First-principles data

With r²SCAN+rVV10, we obtain for AsCdPSn (001) in I2_12_12_1 (terminated by a half-occupied layer of As over Sn, from the bulk band edges) an ionization energy of 5.2 eV.

Calculations on half-Heusler PdSbY (111) in F-43m (terminated by a half-occupied layer of Y over Pd, from the bulk band edges) with HSE06 yield an ionization energy of 2.1 eV.

With HSE06, we obtain for Ba5P4 (001) in Pnma (terminated by 2 Ba over 2 Ba and P, from the bulk band edges) an ionization energy of 2.1 eV.

Calculations on GdLa7O12 (011) in I2_12_12_1 (terminated by Gd over 3 O, from the bulk band edges) with r²SCAN yield an ionization energy of 4.6 eV.

Calculations on CsF7Sb2 (11-1) in C2/c (terminated by F over F, from the bulk band edges) with r²SCAN yield an ionization energy of 7.0 eV.

Calculations on FO3ScSr2 (001) in P4/nmm (terminated by F over Sr, from the bulk band edges) with HSE06 yield an ionization energy of 4.9 eV.

With r²SCAN, we obtain for Ag2HgS4Si (110) in I-42m (terminated by a half-occupied layer of Ag over S, from the bulk band edges) an ionization energy of 6.3 eV.

With r²SCAN+U, we obtain for Cl2Cr (100) in Pnnm (terminated by Cl over Cr, from the bulk band edges) an ionization energy of 6.4 eV.

Calculations on AgAl4InTe8 (001) in C2 (terminated by a half-occupied layer of Te over Te and AgAl, from the bulk band edges) with r²SCAN+rVV10 yield an ionization energy of 5.8 eV.

Calculations on AsBiO5Pb (11-1) in C2/m (terminated by Pb over O, from the bulk band edges) with r²SCAN yield an ionization energy of 5.2 eV.

Calculations on Al2BiS4 (101) in P4/nnc (terminated by a half-occupied layer of S over a half-occupied layer of Al, a half-occupied layer of S, S, Al, S and Bi, from the bulk band edges) with HSE06 yield an ionization energy of 7.1 eV.

Calculations on As4HgMgSn2 (001) in I-4 (terminated by a half-occupied layer of As over MgSn, from the bulk band edges) with r²SCAN+rVV10 yield an ionization energy of 5.2 eV.

Calculations on HfO6V2 (001) in C2/m (terminated by O over V, from the bulk band edges) with HSE06 yield an ionization energy of 6.5 eV.

With HSE06, we obtain for O8PbZr3 (114) in I-42m (terminated by O (out of 3 O) over O, a half-occupied layer of O and 2 Zr, from the bulk band edges) an ionization energy of 8.5 eV.

With HSE06, we obtain for PbSnTe2 (10-14) in R-3m (terminated by PbSnTe2 over PbSnTe2, from the bulk band edges) an ionization energy of 4.4 eV.

Calculations on the (100) surface of Dy4B4O11F2 in C2/c (ending in O over B2O, from the bulk band edges) with r²SCAN (remark: 4f levels left out) yield an ionization energy of 7.6 eV.